First-principles data

Measurements on Tc (P63/mmc) find a work function of 4.58 eV (polycrystal). When a hcp Tc(0001) slab (No. 194) (13.2 Å film) is calculated with PBEsol, the work function φ is 4.81 eV.
We ran PBEsol on Br incorporated on the S sublattice (site 1 of 3) in a sheet of Mo₃SeS₅ (20% Br) (remark: doubtful) and found that its work function φ is 3.90 eV.